Simulation summary

| Crystal | Case | Method | Remark | Result |
|---|---|---|---|---|
| α-cristobalite SiO2(101) with 4.9 single silanols per nm², after adding 2.5 HF per nm² | one impact of a neutral 50 eV Ar atom, incidence normal to the surface, impact site 0.1 Å from the uppermost Si atom, passing 0.65 Å from F sitting 0.4 Å above the top and 0.10 Å from Si sitting 1.1 Å below the top, target at 0 K, depths relative to the host's topmost atom, positive down | r2SCAN molecular dynamics | the total energy wasn't well conserved; one trajectory, not a mean | net potential-energy increase ΔE_p after 226.9 fs 15.98 eV; net potential-energy increase ΔE_p after 550.6 fs 9.87 eV |
| a-HfO2 (6.7 OH/nm²) | band of the Hf-O stretch of OH bonded to two Hf (the higher in wavenumber of 2 such; 2 modes per cell) at the reacting site after the step O-HfCl3* + H2O → O-HfCl2(OH)* + HCl (earlier: HfCl4 binds at O-H and loses Cl as HCl), cell covering 1.2 square nanometres | r2SCAN+rVV10 | not checked against measurements; one small patch, and a learned potential made the glass; the product may have lower forms; less sure, as it couples to atoms that were held | integrated IR absorption intensity per cell, polarised along the surface normal 26 km/mol |